Computed values

r2SCAN run on CaGe3 [I4/mmm] finished: a-axis resistivity at 300 K = 43 μΩ cm, resistivity ρ_c at T = 300 K = 96 μΩ cm
PBEsol + spin-orbit coupling run on LiCaPb [P-6m2] finished: a-axis resistivity at 300 K = 69 μΩ cm, resistivity ρ_c at T = 300 K = 94 μΩ cm
r2SCAN run on SrZn11 [I41/amd] finished: a-axis resistivity at 300 K = 15 μΩ cm, resistivity ρ_c at T = 300 K = 18 μΩ cm
r2SCAN run on SrAuIn3 [I4mm] finished: a-axis resistivity at 300 K = 15 μΩ cm, resistivity ρ_c at T = 300 K = 17 μΩ cm